Computed values

InZn2PSe2 in R3m, #160
functional: DD-r²SCANH with spin-orbit coupling
theoretical band gap: 2.06 eV

Fe4PaP12 in Im-3, #204
functional: r2SCAN meta-GGA
theoretical band gap: 0.16 eV

Ag3Mn in Pm-3m, #221
functional: phonons alone in PBEsol, with the spins held in order, at 300 K
phonon-limited resistivity at 300 K: 10.27 μΩ cm
phonon-limited mean free path of electrons at 300 K: 11.8 nm

Be3Cu2Te4 in P-4m2, #115, (114) slab
functional: r²SCAN+rVV10
surface energy: 0.47 J/m2

Sb2Te in P-3m1, #164
functional: r²SCAN+rVV10, from the Fermi surface
mean plasma frequency: 9.01 eV

Cu3Mg2TaO6 in C2/m
functional: a learned potential, at 300 K with vibrations, on a structure that the potential relaxed and DFT didn't
volume at 300 K with vibrations by a learned potential: 11.91 Å³ per atom

ZnCd2MgSb4 in Pc, #7, temperature: 600, bands: hse06, carriers: electrons, doping: 19
functional: phonons at Γ and the response to a field (r²SCAN)
static permittivity, as AMSET was given it: 26.1
polar phonon's effective energy: 13 meV

BeAg2GeTe4 in I-4, #82, temperature: 900, bands: hse06, carriers: holes, doping: 19
functional: r²SCAN's bands fitted to HSE06's (with spin-orbit coupling)
band gap of the bands used, in HSE06 with spin-orbit coupling: 0.85 eV